{"formula": "W(110) (Im-3m) on top of SnSe(100) (Pnma)", "xc": "r2SCAN+rVV10 with HSE06 band edges", "remark": "this method failed a lab check: a barrier's change between two metals on one substrate", "electron barrier height [eV]": 0.62, "hole barrier height [eV]": 0.37}
{"formula": "monolayer BiOBr on Cd(0001)", "xc": "r2SCAN+rVV10", "ideal work of separation (unrelaxed) [J/m2]": 0.324, "interfacial separation d_int [Å]": 3.372, "WF of the contact [eV]": 3.896, "shift of the vacuum level caused by the 2D overlayer [eV]": 0.506}
{"formula": "monolayer arsenene on Al(100)", "xc": "r2SCAN+rVV10 with HSE06 band edges", "remark": "this method failed a lab check: a barrier's change between two contacts, against spectra", "electron barrier height [eV]": 0.827, "hole barrier height [eV]": 1.278}
{"formula": "InAs1−xPx (x = 0.75)/InP heterojunction on InP(110)", "xc": "HSE06 + spin-orbit coupling", "conduction-band offset (InP minus InAs0.25P0.75) [eV]": 0.086, "valence-band offset (InAs0.25P0.75 minus InP) [eV]": 0.185, "calculated E_g(InAs0.25P0.75) [eV]": 1.114, "calculated E_g(InP) [eV]": 1.384}
{"formula": "Bi(01-12) (R-3m)/Li2PdO2(011) (Immm)", "xc": "r2SCAN+rVV10", "remark": "this method failed a lab check: work of separation", "separation work [J/m2]": 0.51}
{"formula": "Sc in Ti at 450 K", "xc": "r²SCAN", "Gibbs free energy of grain boundary segregation [eV]": -0.098, "GB segregation energy at the energetically preferred site [eV]": -0.164, "excess volume per solute atom [Å3]": 5.580}
{"formula": "SrS(100) (Fm-3m)/ZnWO4(010) (P2/c)", "xc": "r2SCAN+rVV10", "separation work [J/m2]": 0.56, "closest atomic contact across the interface [Å]": 2.42, "interface dipole (ID) [eV]": -0.97}
{"formula": "NiAs(10-10) (P6_3/mmc) on top of CdSe(110) (F-43m)", "xc": "r2SCAN+rVV10 with HSE06 band edges", "remark": "this method failed a lab check: a barrier's change between two metals on one substrate", "electron barrier height [eV]": 0.13, "hole barrier height [eV]": 1.26}